Simulation summary

Formula; Case; Functional; Remark; Shortest Ir-Al distance across the interface [angstrom]; Shortest Ir-N distance across the interface [angstrom]
coincidence interface of Ir(111) with N-terminated wurtzite AlN(000-1); near-coincidence 4:3 cell, rotated through 30°, AlN layer under 1% and 1% in-plane strain; r2SCAN; an idealized interface; 3.00; 2.09